DFT results

Q: What does BEEF-vdW give for rhombohedral GeSi₈C (No. 160)?
A: The near-Fermi-level density of states (DOS, window half-width ≈ 0.2 eV) is 0.041 states/eV per atom.

Q: What does DFT-r2SCAN give for tetragonal VMo₇ (No. 123)?
A: The near-Fermi-level density of states (DOS, window half-width ≈ 0.2 eV) is 0.536 states/eV per atom.

Q: What does DFT-HSE06 give for V2CuAl (I4/mmm)?
A: The near-Fermi-level density of states (DOS, window half-width ≈ 0.2 eV) is 0.507 states/eV per atom and the mean Fermi velocity ⟨vF⟩ is 4.558 10⁵ m/s.

Task: estimate the optPBE-vdW result for tetragonal Pt₄NbV₃ (No. 139).
Answer: near-Fermi-level density of states (DOS, window half-width ≈ 0.2 eV) 0.759 states/eV per atom